With r2SCAN on HSE06 geometries, we obtain for the silicon-titanium pair (Si_{Hf}–Ti_{Hf}) in m-hafnium oxide (charge -1, spin 1/2, about C1 symmetry, nucleus: O with 1 Ti at 2.12 Å and 3 Hf at 2.13 to 2.21 Å, 2.12 Å from the atom with the most spin) (remark: in a test radical the isotropic part was over 25% off the all-electron value) a ¹⁷O A_iso of 0.99 MHz and a uniaxial hyperfine constant b of the oxygen-17 nucleus (A∥ = a + 2b) of -2.63 MHz. With DD-PBE0 on HSE06 geometries, we obtain for the nitrogen-nitrogen pair (N_{O}–N_{O}) in magnesium oxide (charge +1, spin 1/2, about D2h symmetry, nucleus: O with 6 Mg at 1.95 to 2.14 Å, 3.16 Å from the atom with the most spin, mean of 4 alike) (remark: this charge is never the stable one) a ¹⁷O A_iso of 0.72 MHz, a uniaxial hyperfine constant b of the oxygen-17 nucleus (A∥ = a + 2b) of -0.13 MHz, a ¹⁷O CQ of 0.58 MHz and a net spin within the atom's Voronoi cell of -0.001 electrons. Calculations on rhodium replacing hafnium in ordered Hf0.5Zr0.5O2 in Pc (polar orthorhombic phase, Hf and Zr in alternate (001) planes, charge -2, spin 1/2, about C1 symmetry, nucleus: O with 2 Zr at 2.14 to 2.22 Å, 1 Rh at 2.15 Å and 1 Hf at 2.22 Å, 2.15 Å from the atom with the most spin) with PBEsol on HSE06 geometries yield a ¹⁷O A_iso of -8.94 MHz, a uniaxial hyperfine constant b of the oxygen-17 nucleus (A∥ = a + 2b) of -1.70 MHz, a ¹⁷O CQ of -2.17 MHz and a net spin within the atom's Voronoi cell of 0.009 electrons. Calculations on technetium replacing zirconium in monoclinic zirconia in P2_1/c (charge -1, spin 1, about C1 symmetry, nucleus: O with 3 Zr at 2.13 to 2.25 Å and 1 Tc at 2.22 Å, 2.22 Å from the atom with the most spin) with PBEsol on HSE06 geometries yield a ¹⁷O A_iso of -5.68 MHz, a uniaxial hyperfine constant b of the oxygen-17 nucleus (A∥ = a + 2b) of -2.08 MHz, a ¹⁷O CQ of -1.79 MHz and a net spin within the atom's Voronoi cell of 0.032 electrons. Calculations on Zr on Ga's site next to interstitial O in β-Ga2O3 in C2/m (charge 0, spin 1/2, on the Ga site with 6 O at a mean 2.00 Å, about C1 symmetry, nucleus: O with 1 Ga at 2.00 Å, 2 O at 2.05 to 2.19 Å and 1 Zr at 2.08 Å, part of the defect and with the most spin) with PBEsol on HSE06 geometries (remark: this charge is never the stable one) yield a ¹⁷O A_iso of -21.9 MHz, a uniaxial hyperfine constant b of the oxygen-17 nucleus (A∥ = a + 2b) of -88.6 MHz, a ¹⁷O CQ of -6.37 MHz and a net spin within the atom's Voronoi cell of 0.533 electrons. Calculations on the hafnium-vacancy pair (Hf_{Al}–V_{Al}) in corundum (alumina) (charge 0, spin 1, about C1 symmetry, nucleus: O with 4 Al at 1.85 to 2.08 Å, 2.29 Å from the atom with the most spin) with DD-PBE0 on HSE06 geometries yield a ¹⁷O A_iso of -18.2 MHz, a uniaxial hyperfine constant b of the oxygen-17 nucleus (A∥ = a + 2b) of -11.0 MHz, a ¹⁷O CQ of 3.31 MHz and a net spin within the atom's Voronoi cell of 0.124 electrons.